CrIrO6Pd (P-31c, No. 163) / DFT-r2SCAN / worst-axis resistivity scaling figure of merit ρ0 × λ: 79.2 ×10⁻¹⁶ Ω m² / current spin polarization: 100 %
Bi5Ca3 (I-4m2, No. 119) / r²SCAN+rVV10 / average Bader charge of Ca: 1.34 e / average Bader charge of Bi: -0.81 e